DFT results

We ran PBEsol on CoNb5Ni5Ti (Imm2) (remark: doubtful: the cell and its end members may not have kept one structure) and found that its energy of mixing ΔE_mix (reference states: TiNb5Co6 and TiNb5Ni6, both in space group Immm) is 4.605 meV atom⁻¹.